Computed values

HISS predicts that C interstitial near the interface of SiO2 on both c-plane faces of 4H-SiC (model no. 3) (3.6 Å into the 4H-SiC from interface 2, the C face, (000-1), of 4H-SiC against SiO2, bonded to 1 C + 3 Si at charge +2, bonded to 1 C + 3 Si at charge -2) (remark: one site in one model; the same calculation in HSE06 missed its lab check) has a +2/+1 trap level above the valence band edge of 4H-SiC of 0.98 eV and a +1/0 trap level above the valence band edge of 4H-SiC of 1.83 eV.